We ran r²SCAN on Fe2Co3Pd3 (space group P-1) (remark: doubtful: it relaxed to a cell whose proportions differ from the given one's by over 8%) and found that its average volume per atom is 13.0 Å3/atom.